We ran r2SCAN on LuCdAl (P$\bar{3}$m1, #164) and found that its shear modulus is 39.1 GPa and its Young's modulus is 99 GPa. When Mn$_2$CoCuSb$_2$ (P$\bar{4}$m2, #115) (double counting: fixed, kelvin: 600) is calculated with PBEsol+DMFT at 600 K with a fixed double counting, paramagnetic, the paramagnet's gap by DMFT is 0.0 eV, the paramagnet's largest lasting local moment along one axis by DMFT is 3.7 μB and the largest instantaneous local moment along one axis by DMFT is 3.83 μB. When CaLaTl (Pnma) (no spin) is calculated with r2SCAN, the calculated band gap is 0.0 eV. When Sr$_3$CdBr$_8$ (R$\bar{3}$m, #166) is calculated with HSE06, the calculated least direct gap is 3.77 eV.